Computed values

reaction Rh(acac)(CO)* → Rh(acac)* + CO* on Rh(111), acac: acetylacetonate by optB88-vdW//rev-vdW-DF2 (remark: this method puts whole depositions too far uphill) => ΔE_rxn (species adsorbed separately) 0.51 eV
α-cristobalite SiO2(101) with 4.9 single silanols per nm², reaction O-AlMe2* + OH → O-AlMe(OH)* + Me (ligand's substitution by a radical; following O-H* + AlMe3 → O-AlMe2* + CH4; the grafted Al is bonded to one O and one OH of the surface), 1.63 nm² cell by rev-vdW-DF2//r2SCAN+rVV10 (remark: not checked against measurements) => energy of the separated products relative to the separated reactants -2.32 eV, reaction energy ΔE at the best site sampled, with reactants and products at infinite separation -2.47 eV, ΔE (separated reactants → adsorbed products, before desorption) -2.51 eV, gaseous product desorption energy 0.19 eV
reaction MoCp(CO)2(NO)* + O* → MoCp(CO)(NO)* + CO2* on Mo(110) by RPBE//rev-vdW-DF2 (remark: this method puts whole depositions too far uphill) => ΔE_rxn (species adsorbed separately) 1.40 eV
otherwise H-covered Si(001) with a (2×1) reconstruction, reaction Si2H5* + H* → SiH2* + SiH4(g) (elimination from an adsorbed fragment; the group's SiH3 leaves with the other site's H) at neighbouring atoms of two dimers in one row (Si-Si2H5 and Si-H), 2.36 nm² surface cell by HSE06-D3(BJ)//r2SCAN+rVV10 with a CCSD(T) cluster correction (remark: not checked against measurements) => energy change of reaction, final state = separated products 1.30 eV, reaction energy with products still adsorbed 1.01 eV, product desorption energy 0.29 eV
amorphous GeS2, reaction Ge-S + H2O → Ge-OH + H-S of one molecule with one Ge-S bond, at one 2.26 Å bond picked as typical, with the attacked Ge bonded to 4 S, and the leaving S to 2 Ge at an angle of 82° to the bond by r2SCAN+rVV10 (remark: this method missed its lab check on reaction energies; a learned potential made the glass) => energy change on reaction, starting from the free gas and the gas-free glass (negative when favoured) 0.08 eV
a-Si3N4 with 4.3 NH2/nm² and 4.3 NH/nm², reaction N-H* + HfCp(NMe2)3 → N-Hf(C5H5)(NMe2)2* + HNMe2 (HfCp(NMe2)3 = (cyclopentadienyl)tris(dimethylamido)hafnium) at a full inhibitor layer of CF3COOH (bound by CF3COOH + NH2* → C2O2F3* + NH3; 3.4 per nm²), 1.16 nm² supercell by r2SCAN+rVV10 (remark: not checked against measurements; its edge-sharing tetrahedra may be unusually reactive; one patch of a glass that a learned potential made; the slab has a lower form) => energy of the separated products relative to the separated reactants 0.51 eV
CH2C(CH2)NC(ads) → CH2CCH2(ads) + CN(ads) on mixed-terminated (Ni/Si) NiSi(111) by optB88-vdW//rev-vdW-DF2 (remark: not checked against measurements) => ΔE_rxn (species adsorbed separately) -0.33 eV
Ru(0001) whose terrace holds 8.9 F atoms per nm², etch step *RuF4 + *F → RuF5(g) (the Ru is an adatom, and takes F from the terrace), 1.01 nm² surface cell by r2SCAN+rVV10 (remark: not checked against measurements; its electronic state is in doubt) => ΔEr to the lowest-energy adsorbed product found -0.17 eV